| Formula | Space group | System | Theory | Result |
|---|---|---|---|---|
| Ag<sub>7</sub>Al | #47 | - | DFT (PBEsol) | density of states within about 0.2 eV of the Fermi level 0.271 states/eV per atom; shear modulus (Hill average) 31.16 GPa; Young's modulus (Hill average) 85.91 GPa; Poisson's ratio (Hill average) 0.379; longitudinal speed of sound in a polycrystal 4.022 km/s; transverse speed of sound in a polycrystal 1.777 km/s |
| GeInNbTa | #164 | - | WC | density of states within about 0.2 eV of the Fermi level 0.710 states/eV per atom |
| As<sub>4</sub>Ca<sub>2</sub>HgMg | #119 | - | SOGGA | density of states within about 0.2 eV of the Fermi level 0.201 states/eV per atom |
| Cu<sub>5</sub>SiSn | #123 | - | rSCAN | density of states within about 0.2 eV of the Fermi level 0.282 states/eV per atom |
| C40 VSi2 | P6222 | +1% biaxial strain in the (11-20) plane, other dimensions held | MS-B86bl | density of states within about 0.2 eV of the Fermi level 0.573 states/eV per atom; energy relative to the unstrained cell 4.016 meV/atom; mean in-plane stress, positive in tension 4.808 GPa |
| CaFeGeO<sub>6</sub>Sr | #216 | - | DFT (PBEsol) | density of states within about 0.2 eV of the Fermi level 0.347 states/eV per atom; spin polarisation near the Fermi level -46.65 %; largest spin moment on one atom 2.831 μB |
| AgAu<sub>2</sub>Cu<sub>2</sub>Ni<sub>3</sub> | #160 | - | HSE06 hybrid DFT | density of states within about 0.2 eV of the Fermi level 0.368 states/eV per atom |
| Sn3S2Se2Te2 | P3m1 | - | HSE06+D3(BJ) | density of states within about 0.2 eV of the Fermi level 0.133 states/eV per atom |
| Ge<sub>2</sub>Hf<sub>3</sub>SiTi<sub>3</sub> | #189 | - | r2SCAN meta-GGA | density of states within about 0.2 eV of the Fermi level 0.466 states/eV per atom |
| Mo<sub>4</sub>V<sub>3</sub> | #139 | - | DFT-LDA | density of states within about 0.2 eV of the Fermi level 0.623 states/eV per atom |
| InBAsSb | P4/mmm | - | r2SCAN meta-GGA | density of states within about 0.2 eV of the Fermi level 0.468 states/eV per atom; mean Fermi velocity 9.871 10⁵ m/s; shear modulus (Hill average) 34.42 GPa; Young's modulus (Hill average) 89.64 GPa; elastic constant C11 154.6 GPa; elastic constant C12 74.02 GPa |
| Nb4VC4 | I4/m | on the lattice of Nb4ZrC4 | r2SCAN meta-GGA | density of states within about 0.2 eV of the Fermi level 0.353 states/eV per atom; spin polarisation near the Fermi level 13.21 %; largest spin moment on one atom 1.614 μB |
| TiRu3 | I4/mmm | on the lattice of TiAl3 | r2SCAN meta-GGA | density of states within about 0.2 eV of the Fermi level 1.283 states/eV per atom; mean Fermi velocity 3.026 10⁵ m/s; shear modulus (Hill average) 60.56 GPa; Young's modulus (Hill average) 160.9 GPa; elastic constant C11 226.5 GPa; elastic constant C12 188.7 GPa |
| InTiTe2 | P4/mmm | - | DFT (PBEsol) | density of states within about 0.2 eV of the Fermi level 0.978 states/eV per atom; mean Fermi velocity 3.528 10⁵ m/s; spin polarisation near the Fermi level 59.41 %; largest spin moment on one atom 1.403 μB |
| Pd<sub>2</sub>Sn<sub>3</sub> | #194 | (10-10) plane strained biaxially by -3% | r2SCAN meta-GGA | density of states within about 0.2 eV of the Fermi level 0.298 states/eV per atom; energy relative to the unstrained cell 15.74 meV/atom; mean in-plane stress, positive in tension -3.713 GPa |
| Mn2SnPb3 | Fmm2 | +2.4% biaxial strain in the (001) plane | v2-sregTM | density of states within about 0.2 eV of the Fermi level 0.813 states/eV per atom; spin polarisation near the Fermi level -31.28 %; largest spin moment on one atom 3.306 μB |
| SSb<sub>4</sub>Sc<sub>5</sub> | #71 | -2.4% strain along the [010] axis, no transverse cell relaxation | r2SCAN meta-GGA | density of states within about 0.2 eV of the Fermi level 0.254 states/eV per atom; energy relative to the unstrained cell 8.159 meV/atom; uniaxial stress, positive in tension -4.624 GPa |
| GaInLa<sub>4</sub>Rh<sub>4</sub> | #12 | - | r2SCAN meta-GGA | density of states within about 0.2 eV of the Fermi level 0.722 states/eV per atom |
| HfS<sub>2</sub>TaTe<sub>2</sub> | #156 | - | SCAN | density of states within about 0.2 eV of the Fermi level 0.531 states/eV per atom |
| Fe2Ga3 | P-3m1 | - | PBEsol+SOC | density of states within about 0.2 eV of the Fermi level 0.721 states/eV per atom; largest spin moment on one atom 1.891 μB; largest orbital moment on one atom, in size 0.067 μB |
| tantalum monosulfide | #109 | - | r2SCAN meta-GGA | density of states within about 0.2 eV of the Fermi level 0.462 states/eV per atom; mean Fermi velocity 5.400 10⁵ m/s; shear modulus (Hill average) 101.6 GPa; Young's modulus (Hill average) 262.5 GPa; elastic constant C11 349.6 GPa; elastic constant C12 156.7 GPa |
| Ru3Ge | Fm-3m | - | DFT-LDA | density of states within about 0.2 eV of the Fermi level 1.561 states/eV per atom; mean Fermi velocity 2.106 10⁵ m/s; spin polarisation near the Fermi level 7.28 %; largest spin moment on one atom 0.638 μB |
| Ge3Si3C4 | R3m | at 4 GPa | r2SCAN meta-GGA | density of states within about 0.2 eV of the Fermi level 0.197 states/eV per atom |
| GeMn<sub>2</sub> | #194 | - | r2SCAN meta-GGA | density of states within about 0.2 eV of the Fermi level 0.505 states/eV per atom; spin polarisation near the Fermi level 3.59 %; largest spin moment on one atom 3.032 μB |
| CuLaPdZn | #160 | - | r2SCAN meta-GGA | density of states within about 0.2 eV of the Fermi level 0.581 states/eV per atom; mean Fermi velocity 5.151 10⁵ m/s |
| Si2S3 | P-31m | - | TM | density of states within about 0.2 eV of the Fermi level 0.345 states/eV per atom |
| Co<sub>4</sub>NiPd<sub>3</sub> | #166 | - | r2SCAN meta-GGA | density of states within about 0.2 eV of the Fermi level 0.982 states/eV per atom; spin polarisation near the Fermi level -74.34 %; largest spin moment on one atom 2.037 μB |
| Al3P2Sb | Immm | - | r2SCAN meta-GGA | density of states within about 0.2 eV of the Fermi level 0.217 states/eV per atom |
| strontium copper tungstate | #87 | (100) plane strained biaxially by -0.75% | optB88-vdW | density of states within about 0.2 eV of the Fermi level 0.304 states/eV per atom |
| AlNiPdTi | #187 | in the HfPdNiAl lattice | TM | density of states within about 0.2 eV of the Fermi level 0.763 states/eV per atom |
| ε-iron | - | - | DFT (PBEsol) | density of states within about 0.2 eV of the Fermi level 1.186 states/eV per atom; mean Fermi velocity 3.676 10⁵ m/s |
| Ir<sub>4</sub>LiMgSn<sub>4</sub> | #25 | (001) plane strained biaxially by +0.75% | mTASK | density of states within about 0.2 eV of the Fermi level 0.366 states/eV per atom |